Simulation summary

r2SCAN on r2SCAN+rVV10 geometries run on freestanding (011)-oriented ZrO2 thin film 8 cation layers thick, cut from the ferroelectric orthorhombic Pca2_1 phase, polar axis along c, under -3% biaxial strain, 1 OH⁻ adsorbed on the positive surface and 1 H⁺ on the negative surface per 36 Å² cell (remark: not checked against measurements; it may have no barrier to the lower form; rough, as the bare film leaves this phase; only metastable) finished: H2O adsorption energy per pair of charges placed on the faces, relative to the clean slab (negative if exothermic) = -0.623 eV